Calculated properties

[r2SCAN+rVV10] RbPb₂NpBr₈ (P2/m, #10): conduction-band effective mass = 17.00 m0
[r2SCAN+U+rVV10] SrCa₂VCl₈ (P2/m, #10): magnetic moment = 0.00 Bohr magnetons per atom